Simulation summary

A neutral barium vacancy defect (v_Ba) (site 1 of 3) in Ba4SeTe3 (Pmmm) (supercell size: 32 atoms, reference: pure elements) was studied in r²SCAN+D3(BJ)-ATM (remark: doubtful: it includes the strain energy of another functional's geometry), where its E_f equals 6.96 eV.